First-principles data

| formula | space group | functional | remark | E_mix (ref. V5Tl and Nb5Tl, both Cmmm) [meV per atom] |
|---|---|---|---|---|
| Nb3V2Tl | Cmmm | r2SCAN-L | doubtful: it includes the strain energy of another functional's geometry | 67.58 |